First-principles data

Within vdW-DF, a neutral Co-site vacancy (VCo) in NiCoSi4 (P4/mmm) (supercell of 24 atoms) is found to have a density of states within about 0.4 eV of the Fermi level of 0.235 states/eV per atom.

The (11-20) face of Ca3SrO4 (R-3m) (6.9 Å slab) was studied in DFT-PBE (remark: doubtful: it includes the strain energy of another functional's geometry), where its surface energy equals 1.31 J/m2.

Within HSEsol, N substituting for O (next to 1 Nb and 1 Ta) in TaNbO5 (P21/m) (1 in 20) (remark: doubtful) is found to have a calculated widest gap near the Fermi level of 2.579 eV.

Within DFT (LDA), the (100) face of AlGa2As3 (I-4m2) (4.1 Å slab) is found to have a surface energy of 0.70 J/m2.

Within MS2, a Ga-on-Si substitution (GaSi) (site 2 of 3) in AlTi4Si3 (Pm) (x_Ga = 16.7%) is found to have a density of states within about 0.4 eV of the Fermi level of 0.549 states/eV per atom.

A free-standing 2D crystal of As4S3Se3 (Cm) (1 layer thick) was studied in PBE+D4, where its mean electron mass equals 0.15 m_e.

Within DFT-PBEsol, Al2AsSb (P-4m2) is found to have a lattice constant a of 4.190 Å and a lattice constant c of 5.926 Å.

A neutral Hg-site vacancy (VHg) in ZnHgCdTe3 (P3m1) (supercell of 24 atoms) was studied in DFT-PBEsol (remark: doubtful: the moment doesn't fit the electron count, so bands are partly filled on this k-mesh), where its net spin moment of the cell equals 0.641 μB and its largest spin moment on one atom equals 0.051 μB.